Simulation summary

r2SCAN meta-GGA run on Mg at the Σ13 (510)[001] symmetric tilt grain boundary in fcc Cu, 1.02 solute atoms per nm² (remark: this method missed its lab check) finished: segregation energy at the most favorable segregation site, referenced to the lowest-energy bulk Cu site (negative means segregation is favorable) = -1.03 eV